With DFT-LDA, we obtain for trigonal Mo3S4Se4Ta in P3m1 (+2% equibiaxial strain in (0001), other strain components zero) a density of electronic states g(E) within roughly 0.4 eV on either side of the Fermi level of 0.216 states/eV per atom.

Calculations on HfTa2WC4 in R3m (-1% biaxial strain in the (0001) plane) with r2SCAN meta-GGA yield a density of electronic states g(E) within roughly 0.4 eV on either side of the Fermi level of 0.287 states/eV per atom, an E_strain of 4.722 meV/atom and a direction-averaged in-plane stress σip (positive for tension) of -6.759 GPa.

Calculations on rhombohedral B2InN3 in R32 with rVV10 yield a density of electronic states g(E) within roughly 0.4 eV on either side of the Fermi level of 0.290 states/eV per atom.

Calculations on orthorhombic B2MnNb in Amm2 (FM state) with DFT (PBE) yield a density of electronic states g(E) within roughly 0.4 eV on either side of the Fermi level of 0.513 states/eV per atom, a degree of spin polarisation around EF of 29.73 % and a maximum atom-resolved spin moment of 1.937 μ_B.